Task: estimate the r2SCAN meta-GGA result for the (101) facet of Li5Ni4AlTi2O12 [C2].
Answer: surface energy 0.94 J/m²

Q: What does r2SCAN meta-GGA give for the (105) facet of CsZn2Bi2 [I4/mmm]?
A: The surface energy is 0.29 J/m².

Task: estimate the r2SCAN meta-GGA result for the (201) surface of YAlB4 [Cmmm].
Answer: surface energy 2.07 J/m²

Q: What does r2SCAN meta-GGA give for the (100) facet of Ba2Si3O6(TeO3)2 [P213]?
A: The surface energy is 0.74 J/m².